Calculated properties

Formula & Symmetry & System & Method & Remark & Result & experimental value \\
\hline
Ho2TeSe2 & Immm & - & r2SCAN+rVV10 & - & density 6.62 g/cm³; decomposition energy ΔEd (compound minus competing phases) 14 meV atom⁻¹ & - \\
(107)-oriented CuZnGaS3 surface & I-42d, tetragonal & - & r2SCAN & may be polar & surface energy γ 0.70 J/m^2 & - \\
MoRu3 & P-6m2, hexagonal & fluorine interstitial defect (F(i)) & r2SCAN & - & binding energy (BE) of one additional F atom -0.87 eV; volume change on inserting one F atom 12.2 Å³; total magnetic moment of the cell with one extra F atom relative to the pristine cell 0.00 Bohr magnetons & - \\
(100)-oriented rock-salt tantalum(IV) carbide surface & - & - & r2SCAN & - & E_vac − EF 3.60 eV & TaC (Fm-3m): work function = 3.8 eV \\
CaRh6SiSb3 & P-6m2, hexagonal & - & r2SCAN & - & density 9.30 g/cm³; decomposition energy ΔEd (compound minus competing phases) -13 meV atom⁻¹; atomization energy per atom 4.99 eV/atom; N(EF) 0.38 per eV per atom & - \\
(011)-oriented YRhO3 surface & Pnma, orthorhombic & - & r2SCAN+rVV10 & may be polar & surface energy γ 2.38 J/m^2 & - \\
In4AsTe3 & I4/mmm, tetragonal & - & r2SCAN & - & compression modulus 51 GPa & - \\
stannite CZGeS & I-42m, tetragonal & - & r2SCAN & - & electron density-of-states effective mass 0.19 m_0; m*_DOS,h 1.54 m_0; minimum energy separation to the next conduction band for states near the CBM 1.30 eV; minimum directional electron effective mass 0.19 m_0; effective electron mass mn* in the direction of largest mass 0.22 m_0; energy separation between the CBM and the opposite-spin conduction band edge 0.00 eV & - \\
ScCuAl & Amm2, orthorhombic & - & r2SCAN & - & net magnetic moment μ 0.00 μB/atom & - \\
(111)-oriented CeZrIn6 surface & P4/mmm, tetragonal & - & PBEsol & - & E_vac − EF 3.77 eV & - \\
ZnGeAsP & I2_12_12_1, orthorhombic & - & r2SCAN+rVV10 & - & enthalpy of formation -0.24 eV/atom & - \\
Nb3NiSi3 & C2/m & (20-1) surface, no spin & r2SCAN & - & surface energy γ 2.05 J/m^2 & - \\
Ba3Ru2O7 & I4/mmm, tetragonal & - & r2SCAN & - & enthalpy of formation -2.19 eV/atom & - \\
YHSe & P-6m2, hexagonal & - & r2SCAN & - & net magnetic moment μ 0.00 μB/atom & - \\
Hg2In(BC4N4)3(CN)4 & P3m1, trigonal & - & HSE06+D3 & - & calculated Eg^dir 6.11 eV; calculated band gap in the presence of spin-orbit coupling 5.97 eV; density 2.29 g/cm³; decomposition energy ΔEd (compound minus competing phases) 708 meV atom⁻¹ & - \\
HgAs2 & I4_122, tetragonal & - & r2SCAN+D4 & - & net magnetic moment μ 0.00 μB/atom & - \\
Cu3SiSe4 & I-42m & - & r2SCAN+rVV10 & - & net magnetic moment μ 0.00 μB/atom & - \\
TlCu2Te2 & I4/mmm, tetragonal & - & r2SCAN+rVV10 & - & net magnetic moment μ 0.00 μB/atom & - \\
MnCoGe4 & I4/m & neutral Mn vacancy, Mn-rich & r2SCAN & - & ΔEf 0.44 eV & - \\
(10-11)-oriented CoNiAs2 surface & P-3m1, trigonal & - & r2SCAN & - & surface energy γ 1.02 J/m^2 & - \\
Ca2Ga3Si & Pmm2, orthorhombic & - & r2SCAN & - & net magnetic moment μ 0.00 μB/atom & - \\
CoTi15S32 & R3m, rhombohedral & - & r2SCAN & - & density 3.21 g/cm³; decomposition energy ΔEd (compound minus competing phases) 38 meV atom⁻¹; atomization energy per atom 4.93 eV/atom; N(EF) 0.17 per eV per atom & - \\
ThNbGe2 & Pnma, orthorhombic & - & r2SCAN+rVV10 & - & net magnetic moment μ 0.00 μB/atom & - \\
L12 ZrPt3 & Pm-3m & temperature: 1600 & PET-MAD, by classical dynamics at 300 K & - & linear expansion coefficient α at 300 K from uMLIP molecular dynamics 12.5 ppm/°C & - \\